First-principles data

Formula & Space group & Method & Cell volume per atom [Å^3/atom] \\
\hline
C$_{5}$Si$_{5}$SnTa & P3 & PBE & 12 \\